First-principles data

When an atomically thin sheet of GeSb₂STe₃ (in-plane uniaxial ε = -3%, ⊥ shortest lattice translation) is calculated with GGA-PBEsol (remark: doubtful), the ionization potential (IP) is 4.8 eV.